DFT results

With r²SCAN+D3(BJ)-ATM, we obtain for WNbS3Te (P3m1) (remark: doubtful) a N(E) within ~0.4 eV of EF of 0.457 states/eV per atom.

With MACE-MPA-0 (machine-learned potential), we obtain for GaScPN (I-4m2) (remark: doubtful: the cell and its end members may not have kept one structure) a mixing enthalpy with respect to P4/mmm GaScN2 and P4/mmm GaScP2 of 159.0 meV per atom.

With r²SCAN+rVV10, we obtain for the point defect Sb(Ga)^0 (site 4 of 4) in Ga4Al3Sb7 (gallium aluminum antimonide) (R3m) (vs. pure elements, 42 atoms/cell) (remark: doubtful: it includes the strain energy of another functional's geometry) a defect formation energy of 2.04 eV.

With DFT-r2SCAN, we obtain for the point defect Ge(Si)^0 in Ge5Si (P3m1) (24-atom supercell) a computed widest DOS gap near the Fermi level EF of 0.494 eV and a computed E_gap (HOMO-LUMO) of 0.494 eV.